Within r2SCAN, Sr4Rh2Zn3 (C2/m) is found to have a NN Rh–Zn separation of 2.53 Å and a NN Sr–Rh separation of 2.91 Å. Within r2SCAN+rVV10, Ag3Br2Cl3 (Cm) is found to have a NN Ag–Cl separation of 2.47 Å and a NN Ag–Br separation of 2.59 Å. Within r2SCAN, TlMgF3 (Pm-3m) is found to have a NN Mg–F separation of 2.04 Å and a NN Tl–F separation of 2.89 Å. V2Fe (I4/mmm) was studied in r2SCAN, where its NN V–Fe separation equals 2.54 Å. Within r2SCAN, Sc3Pd2CuIn3 (P-62m) is found to have a NN Cu–In separation of 2.65 Å, a NN Pd–In separation of 2.82 Å and a NN Sc–Pd separation of 2.88 Å. Within r2SCAN+rVV10, Cu3PdCl8 (C2/m) is found to have a NN Cu–Cl separation of 2.27 Å and a NN Pd–Cl separation of 2.30 Å. Within r2SCAN, Ba2UO2N2 (I4/mmm) is found to have a NN U–N separation of 2.14 Å, a NN U–O separation of 2.19 Å and a NN Ba–O separation of 2.67 Å. Within r2SCAN, NaGdAs2O7 (C2) is found to have a NN As–O separation of 1.66 Å, a NN Gd–O separation of 2.25 Å and a NN Na–O separation of 2.37 Å. Within r2SCAN+rVV10, C15H14N3O2Pd (P-1) is found to have a NN H–C separation of 1.08 Å, a NN C–O separation of 1.23 Å, a minimum N–N interatomic distance of 1.28 Å, a minimum C–C interatomic distance of 1.38 Å and a NN N–Pd separation of 2.03 Å. Within r2SCAN+rVV10, AgGaSnTe4 (I-4) is found to have a NN Ga–Te separation of 2.64 Å, a NN Ag–Te separation of 2.78 Å and a NN Sn–Te separation of 2.78 Å. Within r2SCAN, scheelite GdTaO4 is found to have a NN Ta–O separation of 1.87 Å and a NN Gd–O separation of 2.38 Å. Within r2SCAN+rVV10, Rb2PuTe3 (C2/m) is found to have a NN Pu–Te separation of 3.08 Å and a NN Rb–Te separation of 3.47 Å. Ta3SBr4Cl3 (P3m1) was studied in r2SCAN+rVV10, where its NN Ta–S separation equals 2.39 Å, its NN Ta–Cl separation equals 2.41 Å and its NN Ta–Br separation equals 2.67 Å. Tl2Ag2MnO6 (C2/m) was studied in r2SCAN, where its NN Mn–O separation equals 1.89 Å, its NN Ag–O separation equals 2.09 Å and its NN Tl–O separation equals 2.24 Å. RbH3 (R3m) was studied in r2SCAN, where its minimum H–H interatomic distance equals 0.76 Å and its NN Rb–H separation equals 2.88 Å. C15H9Br2NO3 (P-1) was studied in r2SCAN+rVV10, where its NN C–H separation equals 1.08 Å, its NN O–N separation equals 1.23 Å, its minimum C–C interatomic distance equals 1.34 Å, its NN C–O separation equals 1.34 Å and its NN C–Br separation equals 1.89 Å. CsPbIBr2 (P4/mbm) was studied in r2SCAN+rVV10, where its NN Pb–Br separation equals 2.98 Å, its NN Pb–I separation equals 3.18 Å and its NN Cs–Br separation equals 3.76 Å. Within r2SCAN, Y3Pt2Al3 (Pnma) is found to have a NN Pt–Al separation of 2.52 Å, a NN Y–Pt separation of 3.01 Å and a NN Y–Al separation of 3.02 Å. Within r2SCAN, Ti8CrSb2 (Immm) is found to have a NN Ti–Cr separation of 2.34 Å, a minimum Ti–Ti interatomic distance of 2.73 Å and a NN Ti–Sb separation of 2.88 Å. Sc4Mg (I4/m) was studied in r2SCAN, where its minimum Sc–Sc interatomic distance equals 3.22 Å and its NN Sc–Mg separation equals 3.25 Å. Ba2ZnSi2S7 (C2/c) was studied in r2SCAN+rVV10, where its NN Si–S separation equals 2.07 Å, its NN Zn–S separation equals 2.30 Å and its NN Ba–S separation equals 3.19 Å. Sr2InGaTe5 (Cmc21) was studied in r2SCAN+rVV10, where its NN Ga–Te separation equals 2.59 Å, its NN In–Te separation equals 2.80 Å and its NN Sr–Te separation equals 3.33 Å. Within r2SCAN, Ca4Ni2RuC5 (C2/m) is found to have a minimum C–C interatomic distance of 1.29 Å, a NN Ni–C separation of 1.79 Å, a NN Ru–C separation of 1.95 Å and a NN Ca–C separation of 2.52 Å. NpI3Cl (Cmcm) was studied in r2SCAN+rVV10, where its NN Np–Cl separation equals 2.49 Å and its NN Np–I separation equals 2.90 Å. Within r2SCAN+rVV10, Rb3Y2AcTe6 (C2/m) is found to have a NN Y–Te separation of 3.12 Å, a NN Ac–Te separation of 3.30 Å and a NN Rb–Te separation of 3.54 Å. InRh3Te5 (P2/m) was studied in r2SCAN, where its NN Rh–Te separation equals 2.58 Å and its NN In–Rh separation equals 2.75 Å. Li5UO5 (C2/m) was studied in r2SCAN+U, where its NN Li–O separation equals 1.91 Å and its NN U–O separation equals 2.09 Å. Within r2SCAN, FeCo2Pt (I4/mmm) is found to have a minimum Co–Co interatomic distance of 2.59 Å and a NN Fe–Pt separation of 2.59 Å. CaRhPd (Imma) was studied in r2SCAN, where its minimum Rh–Rh interatomic distance equals 2.63 Å, its NN Rh–Pd separation equals 2.69 Å and its NN Ca–Pd separation equals 3.10 Å. Within r2SCAN, Y3FeB7 (Cmcm) is found to have a minimum B–B interatomic distance of 1.70 Å, a NN Fe–B separation of 2.26 Å and a NN Y–B separation of 2.61 Å. CsYMnS3 (Cmcm) was studied in r2SCAN+rVV10, where its NN Mn–S separation equals 2.35 Å, its NN Y–S separation equals 2.75 Å and its NN Cs–S separation equals 3.51 Å. Within r2SCAN+rVV10, Cs3YSc2Te6 (C2/m) is found to have a NN Sc–Te separation of 2.97 Å, a NN Y–Te separation of 3.08 Å and a NN Cs–Te separation of 3.70 Å.